Computed values

We ran LAK on Ba1 O4 Y2 (Fd-3m) and found that its me* is 0.48 m_e.

When As1 Ba1 I1 Se2 Sr3 (Pm) is calculated with PBEsol, the me* is 0.35 m_e.

We ran LDA on ZnTl2Cl2 (I4/mmm) and found that its me* is 0.35 m_e.

We ran PBEsol on Hf1 P2 Rh2 Zr1 (R3m) and found that its me* is 0.30 m_e.

We ran r2SCAN on Cs1 F6 Tl1 Zr1 (P312) and found that its me* is 1.34 m_e.

When Ca1 H6 Lu1 Na1 (P-6) is calculated with PBEsol+SOC (remark: doubtful), the me* is 1.07 m_e.

We ran LDA+U on Ba1 Mo1 O6 Sr1 Zn1 (F-43m) and found that its me* is 1.36 m_e.

When Sr4AsBiO (I4mm) is calculated with optPBE-vdW, the me* is 0.25 m_e.